Q: What does DFT (r2SCAN) give for a Zn atom (bonded to 5 O; 3.20 Å from the defect) at interstitial H (charge -1; as a hydroxyl; nearest metals Zn at 2.4 Å, Zn at 2.5 Å, Ga at 2.6 Å, Zn at 2.7 Å and Ga at 3.2 Å) in amorphous Ga-Zn mixed oxide with a molar Ga-to-Zn ratio of 1:2 (remark: such values missed their lab check; a learned potential made the glass; the structure isn't a minimum in HSE06; metals trap two of the electrons, and in HSE06 such forms are almost never as stable as charge +1; includes a lasting rearrangement of the glass)?
A: The C_Q(⁶⁷Zn) is 10.6 MHz and the electric field gradient asymmetry parameter is 0.48.

Task: estimate the LAK on r2SCAN geometries result for a Zn atom (bonded to 4 O; 4.00 Å from the defect) at interstitial H (charge -1; as H on metal; nearest metals Zn at 1.6 Å, Zn at 1.7 Å, Zn at 2.7 Å, Zn at 2.9 Å and Zn at 3.0 Å) in amorphous Ga-Zn mixed oxide with a molar Ga-to-Zn ratio of 1:5 (remark: such values missed their lab check; a learned potential made the glass; usually not the lowest form at this charge; includes a lasting rearrangement of the glass).
Answer: C_Q(⁶⁷Zn) -25.0 MHz

Q: What does DFT (r2SCAN) give for a Zn atom (bonded to 5 O; 2.36 Å from the defect) at an O vacancy holding two H (charge +2; as one H on metal and a hydroxyl; the missing O was bonded to 2 In and 2 Zn; nearest metals Zn at 1.8 Å, In at 2.4 Å, In at 2.4 Å, Zn at 2.8 Å and Zn at 3.6 Å) in amorphous In-Zn mixed oxide with a molar In-to-Zn ratio of 1:5 (remark: such values missed their lab check; a learned potential made the glass)?
A: The C_Q(⁶⁷Zn) is 8.8 MHz and the electric field gradient asymmetry parameter is 0.17.

Task: estimate the HSE06 on r2SCAN geometries result for a Zn atom (bonded to 4 O; 3.74 Å from the defect) at interstitial H (charge -1; as H on metal; nearest metals Zn at 1.6 Å, In at 1.9 Å, Zn at 2.7 Å, Zn at 3.0 Å and Zn at 3.1 Å) in amorphous In-Zn oxide (In:Zn = 1:3) (remark: such values missed their lab check; a learned potential made the glass; usually not the lowest form at this charge).
Answer: C_Q(⁶⁷Zn) -31.7 MHz